orthorhombic PdRhLaCa (Amm2); r²SCAN; formation energy: -0.70 eV/atom
monoclinic FeCuLa₂O₆ (C2/m); r2SCAN+U; energy above hull: 0.0 meV/atom; density: 6.93 g/cm³
orthorhombic Sn₃PtBa₂ (Pmm2); r²SCAN; mean Bader basin volume (Ba): 29.7 Å³; mean Bader basin volume (Pt): 33.9 Å³; mean Bader basin volume (Sn): 35.2 Å³
orthorhombic GaPt₄Sc₂Ge (Amm2); r²SCAN; permittivity at 633 nm (ε1): 7.0; permittivity at 633 nm (ε2): 21